According to HSE06-D3(BJ)//r²SCAN+rVV10, the etch step (*N)3Si(NH2) + HF(g) + HF(g) → (*N)2SiF(NH2) + *NH + HF(g) (HF breaking the Si-N back bond, with a second HF as the proton's relay) on amorphous Si3N4 with 4.3 NH2 and 4.3 NH per nm² (Si site with initial Si–N bond lengths of 1.73, 1.73, 1.79 and 1.79 Å, cell area 1.16 nm²) (remark: not checked against measurements; one patch of a glass that a learned potential made; one site of one small amorphous model; the surface is metastable, as it has a lower form) has a co-adsorption energy of both molecules before reaction (negative if bound) of -1.67 eV and a reaction energy (from the separated reactants to the separated products, at the best site found) of -1.99 eV.

According to HSE06 ΔSCF on r²SCAN geometries, a Zn atom (with a share of the trapped electrons; neighbours O at 1.94, 2.02 and 2.02 Å; nearest metal In at 2.66 Å; 1.62 Å from the defect) at an O vacancy (charge 0; the missing O was bonded to 1 In, 1 Ga and 2 Zn; nearest metals Zn at 1.6 Å, In at 1.9 Å, Zn at 2.3 Å, Ga at 2.5 Å and Zn at 3.2 Å) in amorphous In-Ga-Zn oxide (In:Ga:Zn = 1:1:2) (remark: not checked against measurements; a learned potential made the glass; it may ionize in a larger cell; includes a lasting rearrangement of the glass) has a core-level Zn 2p binding-energy shift (relative to its element's mean in the defect-free film) of -0.50 eV.

According to r²SCAN, an O atom (bonded to 2 Ga and 2 Zn; to 2 Ga and 1 Zn without the defect; 3.58 Å from the defect) at an O vacancy (charge +2; the missing O was bonded to 1 Ga and 3 Zn; nearest metals Zn at 2.2 Å, Zn at 2.4 Å, Ga at 2.4 Å, Zn at 2.6 Å and Ga at 3.1 Å) in amorphous indium gallium zinc oxide with an atomic ratio of In:Ga:Zn = 1:1:4 (remark: not checked against measurements; a learned potential made the glass; without the cell's charged background, about 0.2 eV higher per unit of positive charge; with the core hole its sign may differ) has an initial-state O 1s binding-energy shift (relative to its element's mean in the defect-free film) of 0.23 eV and an initial-state O 1s binding-energy shift (relative to the same atom without the defect) of -0.05 eV.

At the RPBE on r²SCAN geometries level, K interstitial in a-Ti42C17N41 (relaxation started from the biggest holes in the network, averaged over sites) (remark: not checked against measurements; a learned potential made the glass) shows a solution energy (against bulk K) of 1.54 eV.

At the PBE0-D3(BJ)/SMD//B3LYP-D4 level, the aqueous cleavage of the Si-O bond of Si(OH)2(O⁻)-OSiH3 (a cluster model of SiO2 in an alkali) by HF2⁻ (3 additional explicit water molecules, 1 M etchant, associative mechanism) (remark: this method missed its lab check; continuum solvation is poor at so high a charge) shows a Gibbs energy barrier at 25 °C (largest rise from the reactants or any minimum reached first) of 63.9 kJ/mol and a log10 of the Eyring rate per bond in s⁻¹ (25 °C, 1 mol/L of etchant) of 1.6.

According to r²SCAN with spin–orbit coupling, Pt1 Si1 Zr1 [Pnma] (r2SCAN-relaxed structure, b < a < c) (remark: its Fermi surface is small, so slight doping could change this greatly) has a ballistic conductance per area (across the (001) plane) of 0.0446 ×10¹⁵ S/m², a ballistic conductance per area (across the (100) plane) of 0.0413 ×10¹⁵ S/m², a ballistic conductance per area (across the (010) plane) of 0.0591 ×10¹⁵ S/m², a ballistic conductance per area (across the (110) plane) of 0.0564 ×10¹⁵ S/m², a ballistic conductance per area (across the (101) plane) of 0.0431 ×10¹⁵ S/m² and a ballistic conductance per area (across the (011) plane) of 0.0565 ×10¹⁵ S/m².

At the transition-state theory on r²SCAN+rVV10 level, the etch step (*Si)2SiCl2 + HCl(g) → (*Si)SiCl3 + *SiH (HCl breaking the Si-Si back bond; once the site has reacted with 1 HCl) on (2×1)-reconstructed Si(100) carrying one H on every dimer atom (simulation cell with a 1.18 nm² cross-section parallel to the surface) (remark: this method missed its lab check on barriers; a higher saddle may lie on the way; a lower path may exist; other bonds change too) shows a log10 of the rate of crossing the barrier in s⁻¹ (from the gas at 1 Torr, per free site, 25 °C) of -25.1, a log10 of the rate of crossing the barrier in s⁻¹ (from the gas at 1 Torr, per free site, 250 °C) of -13.0, a log10 of the rate of crossing the barrier in s⁻¹ (from the gas at 1 Torr, per free site, 600 °C) of -6.4 and a log10 of the rate constant of crossing the barrier in s⁻¹ (from the adsorbed state, 25 °C) of -18.4.

According to r²SCAN ΔSCF on HSE06+D3(BJ) geometries, an Al atom (bonded to 4 O at 1.74 to 1.78 Å; 6.4 Å into the amorphous Al2O3 from the interface) in a stack of a-Al2O3 on SnO(001) (remark: atoms' shifts narrowly missed their lab check; one small model of the interface; the frozen core made Al's shifts 12% off in test molecules) has a core-level Al 2p binding-energy shift (relative to the mean line inside the amorphous Al2O3) of -0.31 eV.

According to r²SCAN+rVV10, the etch step (*O)3GeF + H2O(g) → (*O)2GeF(OH) + *OH (H2O breaking the Ge-O back bond; Ge in place of the reacting Si atom) on α-cristobalite SiO2(101) at a single-silanol coverage of 4.9 groups/nm² (computational cell spanning 1.63 nm² in the surface plane) (remark: charges from the smooth valence density) has a Bader charge of the reacting Ge atom at the transition state of 2.60 e and a Bader charge of the reacting H atom at the transition state of 0.65 e.

At the r²SCAN+rVV10//rev-vdW-DF2 level, HI adsorbed on Al/Ni-terminated NiAl(110) precovered with 10.7 O per nm² (0.94 nm² cell) (remark: the same calculation in rev-vdW-DF2 missed its lab check on clean surfaces; the surface itself rearranges; an adsorbed state may be short-lived; it binds differently on the clean surface) shows a change in adsorption energy from the clean surface (positive if weaker) of -0.20 eV.

According to r²SCAN+rVV10//rev-vdW-DF2, the decomposition of surface-bound CH3NH2 to surface-bound CH3NH and hydrogen adatom on Co(0001) (remark: the same calculation in rev-vdW-DF2 missed its lab check) has an activation barrier from the adsorbed reactant of 1.13 eV and an energy of the transition state relative to the gas-phase reactant of -0.04 eV.

At the RPBE//rev-vdW-DF2 level, the reaction CHC(O)CHC* → CCHCO* + CH* on Mo(110) shows an activation barrier from the adsorbed reactant of 0.55 eV.

At the GGA-PBEsol level, the Si-terminated fluorite CoSi2(111) / B20 CoSi(001) junction (written bottom/top, 5:3 surface unit cells matched, mismatch strain up to 2.5%, each crystal twisted by 7° from the previous one (close-packed rows)) (remark: the same calculation in r2SCAN missed its lab check; an idealized interface) shows a work of adhesion (between the lower CoSi2 and the upper CoSi) of 2.88 J/m².

At the GGA-PBEsol level, the polar Pca2₁ phase of Hf0.5Zr0.5O2 with 6.25 cat.% Al and compensating vacancies on 1.56% of O sites (fully relaxed, one Hf15Zr15Al2O63 SQS, uniform switching through the tetragonal P4_2/nmc structure) (remark: not checked against measurements; the tetragonal structure is distorted) shows a switching barrier of 45.9 meV per formula unit, an energy of the reversed state relative to the start, with the dopants left in place of 33.6 meV per formula unit and a spontaneous polarization (half the charge switched along c) of 44.4 μC/cm².

At the LAK on r²SCAN geometries level, an O atom (bonded to 3 In at 2.11 to 2.15 Å) in amorphous In2O3 (defect-free, quenched sample 4) (remark: such values missed their lab check; a learned potential made the glass) shows a quadrupole coupling C_Q of ¹⁷O of 5.09 MHz.

Experimentally, LuB2 (P6/mmm) has a = 3.246, c = 3.704 Å (hexagonal). According to r²SCAN, AlB2-type LuB2 has a lattice constant a of 3.230 Å and a lattice constant c of 3.690 Å.

According to ωB97M-V//ωB97X-D3(BJ), the gas-phase dissociation Nb(NtBu)F⁻ → NbF⁻ + NtBu (remark: not checked against measurements; a ground state's spin is unsure) has a dissociation energy at 0 K of 5.49 eV.

At the PBEsol on r²SCAN geometries level, migration of the lithium interstitial in Mo1 Si2 [I4/mmm] (remark: not checked against measurements; may not be converged with the cell's size) shows a solution energy at the highest saddle (against bulk Li) of 5.29 eV.

According to r²SCAN+rVV10, phenol adsorbed on Si0.5Ge0.5(100)-(2×1), with one H on each dimer atom (0.82 intact molecules per nm²) (remark: one random arrangement of the alloy) has a deformation energy of the surface of 0.01 eV, a deformation energy of the adsorbate of 0.00 eV, an interaction energy of the deformed adsorbate and surface of -0.37 eV and a nonlocal dispersion term of the adsorption energy of -0.25 eV.

According to PBEsol ΔSCF on r²SCAN+rVV10 geometries, a Cl atom (bonded to Ta, and to Ru of the surface; one of 2 alike) of intact adsorbed TaCl5 on bare Ru(0001) slab (θ = 0.99 nm⁻²) (remark: not checked against measurements) has a core-level Cl 2p3/2 binding-energy shift (relative to Cl bonded to Ta in gaseous TaCl5, 2.32 Å from its heavy neighbour, after adding the adsorbate-free surface's work function) of -1.32 eV.

At the scalar-relativistic r²SCAN level, the F–Mg pair (neutral atoms, isolated) (zero of energy at infinitely separated atoms, lowest electronic state obtained) (remark: not checked against measurements) shows an interaction energy (0.4 Å apart) of 540.2 eV, an interaction energy (0.45 Å apart) of 388.1 eV, an interaction energy (0.5 Å apart) of 285.5 eV, an interaction energy (0.6 Å apart) of 166.2 eV, an interaction energy (0.7 Å apart) of 106.6 eV and an interaction energy (0.8 Å apart) of 72.86 eV.

At the ωB97M-V//ωB97X-D3(BJ) level, the gas-phase dissociative ionization e⁻ + SiCl3(acac) → SiCl2(acac) + Cl⁺ + 2 e⁻ (acac: acetylacetonato) (remark: not checked against measurements) shows a thermochemical threshold energy at 0 K of 15.92 eV.

At the r²SCAN with spin–orbit coupling + Boltzmann transport with a constant mean free path level, D022 Al3Hf (crystal structure from r2SCAN) (remark: not checked against measurements) shows a transverse orbital magnetoresistance Δρ/ρ (averaged over three axes, with field times mean free path at 100 T nm) of 0.53 %, a transverse orbital magnetoresistance Δρ/ρ (averaged over three axes, with field times mean free path at 1000 T nm) of 23 %, a longitudinal orbital magnetoresistance Δρ/ρ (averaged over three axes, with field times mean free path at 100 T nm) of 0.20 % and a longitudinal orbital magnetoresistance Δρ/ρ (averaged over three axes, with field times mean free path at 1000 T nm) of 8.6 %.

According to r²SCAN, an O atom (bonded to 3 In; 3.64 Å from the defect) at an O vacancy (charge 0; the missing O was bonded to 4 In; nearest metals In at 2.0 Å, In at 2.0 Å, In at 2.5 Å, In at 3.0 Å and Zn at 3.4 Å) in amorphous indium gallium zinc oxide with an atomic ratio of In:Ga:Zn = 10:1:1 (remark: not checked against measurements; a learned potential made the glass; it may ionize in a larger cell; with the core hole its sign may differ) has an initial-state O 1s binding-energy shift (relative to its element's mean in the defect-free film) of -0.23 eV and an initial-state O 1s binding-energy shift (relative to the same atom without the defect) of -0.24 eV.

According to PBEsol ΔSCF on r²SCAN geometries, an O atom (bonded to 4 Hf at 2.12 to 2.24 Å; 4.3 Å into the monoclinic HfO2(010) from the electrode's outer plane) in a stack of monoclinic HfO2(010) between Mo(110) electrodes with 5.6 more O per nm² (remark: atoms' shifts narrowly missed their lab check; one small model of the interface; the oxide's binding energies are probably too high) has a core-level O 1s binding energy (from the Fermi level, calibrated to one measured line) of 531.25 eV.

At the r²SCAN + T-matrix and Boltzmann transport level, a germanium-on-zinc substitution in Ga1 In1 O4 Zn1 [R3m] (ordered approximant, +2 charged defect, excl. free-carrier scattering, directional avg.) (remark: this method missed its lab check on dopants that give free carriers; the defect's scattering is probably a little low; the real, disordered material conducts heat much less well) shows a threshold defect concentration (lowering the lattice thermal conductivity at 300 K by 10%) of 5.5e+19 cm⁻³.

At the rev-vdW-DF2//r²SCAN+rVV10 level, the reaction Sr* + F* + SiH4(g) → SrH* + SiH3F(g) at a top Sr atom (originally bonded to 7 F) on SrF2(111) surface (simulation cell with a 1.29 nm² cross-section parallel to the surface) (remark: not checked against measurements) shows a reaction energy of the ligand's uptake of 1.34 eV.

According to r²SCAN+rVV10, a surface Zr atom (bonded to 6 O, and to O of the adsorbate; 0.8 Å below the adsorbate-free surface's top heavy atom; one of 2 alike) beside intact adsorbed HCOOH on bare (-111) surface of monoclinic ZrO2 (θ = 0.75 nm⁻²) (remark: at best metastable, as a reacted form is lower) has a shortest bond length Zr-O of 1.99 Å, a longest bond length Zr-O of 2.50 Å and a bond length Zr-O (to the adsorbate) of 2.29 Å.

According to r²SCAN, Ca on Si's site paired with one Si vacancy in CaSi [Cmcm] (remark: this method missed its lab check on diffusion in compounds; uses lower magnetic states in which it wasn't relaxed) has an effective formation energy (stoichiometric crystal at 300 °C) of 3.72 eV.

According to r²SCAN+rVV10//rev-vdW-DF2, the (100) surface plane of Si2 Ti1 [Fddd] (axes: 4.8 × 8.3 × 8.5 Å) (remark: not checked against measurements) has a surface energy of 2.38 J/m2.

According to r²SCAN+rVV10, ferroelectric orthorhombic (Pca2_1) Hf0.5Zr0.5O2(001) sandwiched between short-circuited Co-terminated CoSi2(001) electrodes (8 cation planes thick, ordered alloy, fluorite-type CoSi2 strained to fit the film, abrupt single-domain model, polarization counted from cubic fluorite, polarized from bottom to top, with one O moved from the film's outermost layer into the electrode at the bottom interface, one per 53 Å², neutral cell, planes counted from the interface that the polarization points away from) (remark: not checked against measurements; the electrode is strained by up to 5.1%) has a density of states at the Fermi level in cation plane 7 of 0.0082 per eV per cation and a density of states at the Fermi level in cation plane 8 of 0.14 per eV per cation.

At the ωB97M-V//r²SCAN+rVV10 level, the reaction C3H9OSi* + H* → C3H10OSi at a full inhibitor layer of hexamethyldisilazane (bound by SiMe3(NHSiMe3) + H* → SiC3H9* + SiC3H11N; 2.5 per nm²) on amorphous HfO2 with 6.7 OH per nm² (1.19 nm² cell) (remark: r2SCAN+rVV10 missed its lab check on layers' densities and losses; one patch of a glass that a learned potential made) shows an activation barrier of 0.88 eV, a reaction energy (to the adsorbed products) of 0.82 eV, a reaction energy (to the separated products) of 2.36 eV and a desorption energy of the gaseous product of 1.54 eV.